Calculations on a neutral C atom on As's site in bare (111)B face of InAs reconstructed with 2×2 periodicity (surface supercell of 1.92 nm²) with HSE06-D3(BJ)//r²SCAN+rVV10 (remark: r2SCAN+rVV10 missed its lab check) yield a segregation energy from the fifth atomic layer to an adatom's place (negative if favourable) of -0.88 eV, an E_seg from atomic layer 5 to a surface-layer site carrying an adatom (negative if favourable) of 0.01 eV, a segregation energy from the fifth atomic plane to a 3-fold site in the topmost plane (negative means favourable) of -0.11 eV and a third-atomic-layer segregation energy referenced to the fifth atomic layer (negative if exothermic) of -0.24 eV.